First-principles data

crystal	system	method	remark	result
C occupying a lattice site of Si with additional H near the interface between a film of Si4O5N2 and its Si(001) substrate	at a depth of 3.5 Å in the Si from interface 1	HISS	one site in one model; not checked against measurements	binding energy (positive if bound) relative to a free H atom (charge 0 before and after) 2.39 eV; binding energy (positive if bound) relative to a free H atom (Fermi level at the VBM of Si) 2.73 eV; binding energy (positive if bound) relative to a free H atom (Fermi level at mid-gap of Si) 2.39 eV; binding energy (positive if bound) relative to a free H atom (Fermi level at the CBM of Si) 2.39 eV
molybdenum (110) (clean starting surface, added sulfur coverage 4.8 nm⁻²)	recoil ejection of MoS from the surface, 11.47 eV outward recoil normal to the surface applied to all of MoS including shared ligands, one trajectory, 10 Mo-Mo, 1 Mo-S, 2 S-Mo bonds to the surface, Mo 1.74 Å below the highest atom, A = 0.84 nm², T = 0 K	r2SCAN molecular dynamics	-	kinetic energy of the MoS along the normal (at 13.99 fs) 9.73 eV; kinetic energy of the MoS along the normal (at 27.81 fs) 7.67 eV; kinetic energy of the MoS along the normal (at 42.6 fs) 6.08 eV; kinetic energy of the MoS along the normal (at 59.45 fs) 4.81 eV; kinetic energy of the MoS along the normal (at 79.73 fs) 3.59 eV; kinetic energy of the MoS along the normal (at 105.84 fs) 2.42 eV